Calculated properties

We ran HLE17 on DySI [#59] (remark: not the ground state) and found that its largest atomic spin magnetic moment is 4.312 μB. We ran DFT-HSE06 on the (001) surface of V2TaNbO8 [Immm] (10.0 Å film) and found that its largest atomic spin magnetic moment is 1.655 μB. When VMgI₄ [#166] is calculated with mBEEF, the largest atomic spin magnetic moment is 2.720 μB. When α-TeVO₄ is calculated with DFT-PBEsol, the largest atomic spin magnetic moment is 0.781 μB. We ran M05-2X on an I dopant on a Te site (site 2 of 2) in W₂S₂SeTe [#156] (1 out of 6) and found that its largest atomic spin magnetic moment is 0.462 μB. When the fergusonite gadolinium orthoniobate (110) surface (film thickness 9.6 Å) is calculated with HSEsol, the largest atomic spin magnetic moment is 6.938 μB. When Co4NiVS8 [R3m] is calculated with DFT-HSE06, the largest atomic spin magnetic moment is 2.240 μB. When Pt₄TiSe₅Te₅ [#156] is calculated with HSEsol, the largest atomic spin magnetic moment is 0.023 μB. When MoZr₂O₆ [#12] is calculated with DFT-r2SCAN, the largest atomic spin magnetic moment is 1.740 μB. When the Ni₅CoRh₄ (100) surface [#12] (film thickness 12.8 Å) is calculated with HSEsol, the largest atomic spin magnetic moment is 2.372 μB. We ran PBEsol+D3 on a Ba dopant on a La site in La₂SrO₄ [#63] (with 25% barium) (remark: doubtful: the cells may differ in a second way, such as a distortion that only some of them made, so their differences needn't come from the stated change) and found that its largest atomic spin magnetic moment is 0.448 μB. We ran DFT-r2SCAN on the Co₃Fe₂Ge (101̄0) surface [#164] (film thickness 3.4 Å) and found that its largest atomic spin magnetic moment is 3.151 μB. When cubic double perovskite ReZnBa₂O₆ is calculated with optB88-vdW (remark: doubtful: the moment doesn't fit the electron count, so bands are partly filled on this k-mesh), the largest atomic spin magnetic moment is 0.698 μB. When MnBi₂ZnO₆ [#146] is calculated with GAM, the largest atomic spin magnetic moment is 2.982 μB. When a neutral Rb vacancy in MnNaRb₂H₆ [#164] (60-atom supercell) is calculated with DFT-r2SCAN (remark: doubtful: differences from other cells or methods may come from unequal k-meshes, smearings or other settings), the largest atomic spin magnetic moment is 1.956 μB. We ran DFT-HSE06 on the Cu₂NiCo (112̄0) surface [#187] (film thickness 3.7 Å) (remark: doubtful: the cells may be in different spin or electronic states, so their differences needn't come from the stated change) and found that its largest atomic spin magnetic moment is 2.176 μB.